DFT results

a free-standing (110) film of 8 cation layers cut from polar orthorhombic (Pca21) HfO2, polar axis c, with 2 H2O taken up on each face per 36 Å² cell by r2SCAN+rVV10 (remark: not checked against measurements; sensitive to the arrangement of H; the k-mesh can miss a band edge) -> E_vac − E_CBM(bulk) averaged over both faces 1.76 eV
isolated slab of 6 cation layers cleaved from bulk Fm-3m fluorite CeO2 parallel to (100), with 1 NH3 taken up on each face per 29 Å² cell by one-shot HSE06 on r2SCAN+rVV10 orbitals and geometries (remark: not checked against measurements; sensitive to the arrangement of H; one-shot gaps come out too wide in this compound; the k-mesh can miss a band edge) -> E_vac − E_CBM(bulk) averaged over both faces 2.48 eV
free-standing (111) slab of polar orthorhombic (Pca21) ZrO2 with 5 cation layers, polar axis c, in-plane lattice relaxed, with areas as cut, bare by one-shot HSE06 on r2SCAN+rVV10 orbitals and geometries (remark: not checked against measurements; the k-mesh can miss a band edge) -> electron affinity χ of the positively poled surface, referenced to the bulk conduction band minimum 1.80 eV, bulk-referenced electron affinity (negative polarization face) 3.36 eV
free-standing (110) slab of polar orthorhombic (Pca21) Hf0.5Zr0.5O2 with 8 cation layers, polar axis c, Hf and Zr in alternate planes, with 1 × (3 O replaced by 2 N) on each face per 37 Å² cell by HSE06 on r2SCAN+rVV10 geometries (remark: not checked against measurements; the k-mesh can miss a band edge) -> E_EA from the bulk CB edge on the high-vacuum-level side of the film 0.93 eV, electron affinity from the bulk CBM at the surface with the lower vacuum level 0.56 eV